Computed values

binary-encounter-Bethe (BEB) theory on Hartree-Fock orbitals with an ωB97M-V threshold predicts that gaseous WF2Cl4 (name: tetrachlorodifluorotungsten) (remark: not checked against measurements; Hartree-Fock's electronic state may differ from DFT's) has a maximum total EI cross section of 16.3 Å² and an E(σ$_{max}$) for electron-impact ionization of 83 eV.

binary-encounter-Bethe (BEB) theory on Hartree-Fock orbitals with an ωB97M-V threshold gives gaseous Hmmp (name: 1-methoxy-2-methyl-2-propanol) a maximum total EI cross section of 15.8 Å².

binary-encounter-Bethe (BEB) theory on Hartree-Fock orbitals with an ωB97M-V threshold predicts that gaseous Co(SiH3)(CO)3 (name: tricarbonyl(silyl)cobalt) (remark: not checked against measurements; its ionization threshold is unsure; Hartree-Fock's electronic state may differ from DFT's) has a maximum total EI cross section of 14.1 Å² and an E(σ$_{max}$) for electron-impact ionization of 96 eV.

binary-encounter-Bethe (BEB) theory on Hartree-Fock orbitals with an ωB97M-V threshold gives gaseous AuCl(PMe3) (name: chloro(trimethylphosphine)gold) (remark: not checked against measurements; Hartree-Fock's electronic state may differ from DFT's) a maximum total EI cross section of 20.9 Å² and an E(σ$_{max}$) for electron-impact ionization of 72 eV.

binary-encounter-Bethe (BEB) theory on Hartree-Fock orbitals with an ωB97M-V threshold predicts that gaseous MoFCl2 (name: dichlorofluoromolybdenum) (remark: not checked against measurements; Hartree-Fock's electronic state may differ from DFT's) has a maximum total EI cross section of 10.8 Å² and an E(σ$_{max}$) for electron-impact ionization of 80 eV.

binary-encounter-Bethe (BEB) theory on Hartree-Fock orbitals with an ωB97M-V threshold predicts that gaseous Ni(CO)(N2) (name: carbonyl(dinitrogen)nickel) (remark: not checked against measurements; its ionization threshold is unsure; Hartree-Fock's electronic state may differ from DFT's) has a maximum total EI cross section of 8.80 Å² and an E(σ$_{max}$) for electron-impact ionization of 110 eV.

binary-encounter-Bethe (BEB) theory on Hartree-Fock orbitals with an ωB97M-V threshold predicts that gaseous Ir(NMe2)2 (name: bis(dimethylamido)iridium) (remark: not checked against measurements; its ionization threshold is unsure; Hartree-Fock's electronic state may differ from DFT's) has a maximum total EI cross section of 21.6 Å² and an E(σ$_{max}$) for electron-impact ionization of 76 eV.

binary-encounter-Bethe (BEB) theory on Hartree-Fock orbitals with an ωB97M-V threshold gives gaseous Co(CO)(NO)(PF3) (name: carbonyl(nitrosyl)(trifluorophosphine)cobalt) (remark: not checked against measurements; its ionization threshold is unsure; Hartree-Fock's electronic state may differ from DFT's; spin-contaminated) a maximum total EI cross section of 12.6 Å² and an E(σ$_{max}$) for electron-impact ionization of 114 eV.

binary-encounter-Bethe (BEB) theory on Hartree-Fock orbitals with an ωB97M-V threshold predicts that gaseous (CH2SiH2)3 (name: 1,3,5-trisilacyclohexane) has a maximum total EI cross section of 19.2 Å².

binary-encounter-Bethe (BEB) theory on Hartree-Fock orbitals with an ωB97M-V threshold gives gaseous HfCl4(AsH3) (name: (arsine)tetrachlorohafnium) (remark: not checked against measurements; Hartree-Fock's electronic state may differ from DFT's) a maximum total EI cross section of 20.1 Å² and an E(σ$_{max}$) for electron-impact ionization of 70 eV.

binary-encounter-Bethe (BEB) theory on Hartree-Fock orbitals with an ωB97M-V threshold predicts that gaseous ZnEt2(PMe3) (name: diethyl(trimethylphosphine)zinc) (remark: not checked against measurements) has a maximum total EI cross section of 26.5 Å² and an E(σ$_{max}$) for electron-impact ionization of 74 eV.

binary-encounter-Bethe (BEB) theory on Hartree-Fock orbitals with an ωB97M-V threshold predicts that gaseous SiCl3(dmp) (name: trichloro(3-dimethylaminopropyl)silane) (remark: not checked against measurements) has a maximum total EI cross section of 26.6 Å² and an E(σ$_{max}$) for electron-impact ionization of 74 eV.

binary-encounter-Bethe (BEB) theory on Hartree-Fock orbitals with an ωB97M-V threshold predicts that gaseous RuO (name: ruthenium monoxide) (remark: not checked against measurements; Hartree-Fock's electronic state may differ from DFT's) has a maximum total EI cross section of 6.89 Å² and an E(σ$_{max}$) for electron-impact ionization of 82 eV.

binary-encounter-Bethe (BEB) theory on Hartree-Fock orbitals with an ωB97M-V threshold gives gaseous HfI (name: hafnium monoiodide) (remark: not checked against measurements; its ionization threshold is unsure; Hartree-Fock's electronic state may differ from DFT's) a maximum total EI cross section of 11.4 Å² and an E(σ$_{max}$) for electron-impact ionization of 48 eV.

binary-encounter-Bethe (BEB) theory on Hartree-Fock orbitals with an ωB97M-V threshold gives gaseous TeOF2 (name: difluorooxotellurium) (remark: not checked against measurements) a maximum total EI cross section of 6.69 Å² and an E(σ$_{max}$) for electron-impact ionization of 100 eV.

binary-encounter-Bethe (BEB) theory on Hartree-Fock orbitals with an ωB97M-V threshold predicts that gaseous PHMe (name: hydrido(methyl)phosphorus) (remark: not checked against measurements) has a maximum total EI cross section of 7.18 Å² and an E(σ$_{max}$) for electron-impact ionization of 64 eV.

binary-encounter-Bethe (BEB) theory on Hartree-Fock orbitals with an ωB97M-V threshold predicts that gaseous GeMeEt (name: ethyl(methyl)germanium) (remark: not checked against measurements) has a maximum total EI cross section of 12.6 Å² and an E(σ$_{max}$) for electron-impact ionization of 66 eV.

binary-encounter-Bethe (BEB) theory on Hartree-Fock orbitals with an ωB97M-V threshold predicts that gaseous hfac (name: the neutral radical of the hexafluoroacetylacetonato ligand) has a maximum total EI cross section of 14.6 Å².

binary-encounter-Bethe (BEB) theory on Hartree-Fock orbitals with an ωB97M-V threshold predicts that gaseous AsH2(OEt) (name: ethoxyarsine) (remark: not checked against measurements) has a maximum total EI cross section of 11.0 Å² and an E(σ$_{max}$) for electron-impact ionization of 74 eV.

binary-encounter-Bethe (BEB) theory on Hartree-Fock orbitals with an ωB97M-V threshold predicts that gaseous RhCp(C2Me2) (name: (2-butyne)(cyclopentadienyl)rhodium) (remark: not checked against measurements; Hartree-Fock's electronic state may differ from DFT's) has a maximum total EI cross section of 25.9 Å² and an E(σ$_{max}$) for electron-impact ionization of 74 eV.

binary-encounter-Bethe (BEB) theory on Hartree-Fock orbitals with an ωB97M-V threshold predicts that gaseous Ir(OMe) (name: methoxoiridium) (remark: not checked against measurements; its ionization threshold is unsure; Hartree-Fock's electronic state may differ from DFT's) has a maximum total EI cross section of 10.9 Å² and an E(σ$_{max}$) for electron-impact ionization of 76 eV.

binary-encounter-Bethe (BEB) theory on Hartree-Fock orbitals with an ωB97M-V threshold gives gaseous ZrCl2Br2 (name: dibromodichlorozirconium) (remark: not checked against measurements; Hartree-Fock's electronic state may differ from DFT's) a maximum total EI cross section of 16.7 Å² and an E(σ$_{max}$) for electron-impact ionization of 68 eV.

binary-encounter-Bethe (BEB) theory on Hartree-Fock orbitals with an ωB97M-V threshold gives gaseous NbOBr3 (name: tribromooxoniobium) (remark: not checked against measurements; Hartree-Fock's electronic state may differ from DFT's) a maximum total EI cross section of 15.5 Å² and an E(σ$_{max}$) for electron-impact ionization of 70 eV.

binary-encounter-Bethe (BEB) theory on Hartree-Fock orbitals with an ωB97M-V threshold predicts that gaseous P(SiH3)3 (name: tris(silyl)phosphine) (remark: not checked against measurements) has a maximum total EI cross section of 16.5 Å² and an E(σ$_{max}$) for electron-impact ionization of 60 eV.